{"formula": "Si", "sg": "Ia-3, #206", "case": "(110) surface plane, H-passivated thin film, t = 9.4 Å", "xc": "PBE", "distance between the film's outermost nuclei other than H [Å]": 9.143, "shortest distance between two atoms other than H [Å]": 2.317}